Simulation summary

Formula, Space group, System, Theory, Remark, Result
trigonal TaW2, P-3m1, "Re substituting for Ta (ReTa), site fraction 1/9", DFT-PBE, doubtful, electronic DOS in a window of about ±0.4 eV centered on the Fermi energy 0.437 states/eV per atom
hexagonal WNbTe4, P-6m2, "neutral interstitial H atom (H_{i}), supercell of 24 atoms", rev-vdW-DF2, -, electronic DOS in a window of about ±0.4 eV centered on the Fermi energy 0.340 states/eV per atom
In2GaAlSb4, P3m1, "neutral Sb-on-Ga antisite, 32-atom cell", DFT-PBE, -, electronic DOS in a window of about ±0.4 eV centered on the Fermi energy 0.141 states/eV per atom
famatinite (Cu3SbS4), -, -, DFT-PBEsol, -, electronic DOS in a window of about ±0.4 eV centered on the Fermi energy 0.328 states/eV per atom
V2CoNiGe2, P-4m2, -, DFT-PBE, doubtful, electronic DOS in a window of about ±0.4 eV centered on the Fermi energy 0.720 states/eV per atom; spin polarisation in the vicinity of the Fermi level 58.85 %
cubic AgGa3Mg8Li4, Pm-3m, -, revTPSS, -, electronic DOS in a window of about ±0.4 eV centered on the Fermi energy 0.224 states/eV per atom; mixing energy relative to LiMg2Ag and LiMg2Ga in the Fm-3m structure -16.65 meV/atom
orthorhombic Pt2MoW, Pmm2, "Au substituting for Pt (AuPt) (site 1 of 2), 25% Au doping", rSCAN, -, electronic DOS in a window of about ±0.4 eV centered on the Fermi energy 0.606 states/eV per atom
trigonal WNb2CN2, P3m1, -, PW91, doubtful, electronic DOS in a window of about ±0.4 eV centered on the Fermi energy 0.176 states/eV per atom
orthorhombic NiCoSi4, Pmmn, "neutral Si-on-Co antisite (SiCo), supercell of 24 atoms", DFT (LDA), -, electronic DOS in a window of about ±0.4 eV centered on the Fermi energy 0.310 states/eV per atom
LaIr3Ge2, P6/mmm, -, DFT-r2SCAN, -, electronic DOS in a window of about ±0.4 eV centered on the Fermi energy 0.314 states/eV per atom
trigonal PdCo2, P-3m1, "Ga substituting for Co (GaCo), -1% biaxial strain in the (0001) plane (cubic {111}), 5.56% Ga substitution", DFT-PBEsol, "doubtful: the average over energy may be far from the value at the Fermi level itself, and can even change the other way", electronic DOS in a window of about ±0.4 eV centered on the Fermi energy 0.997 states/eV per atom; spin polarisation in the vicinity of the Fermi level -56.49 %
cubic GaPd3, Pm-3m, -, DFT-PBE, doubtful, electronic DOS in a window of about ±0.4 eV centered on the Fermi energy 0.742 states/eV per atom